First-principles data

compound, symmetry, system, method, result
Nb2WReS8, Pmm2, on the lattice of Nb2WReSe8, r2SCAN+rVV10, bulk modulus K 27 GPa
As8Te3, "R-3m, No. 166", -, r2SCAN+D3(BJ), density of states within about 0.4 eV of the Fermi energy 0.181 states/eV per atom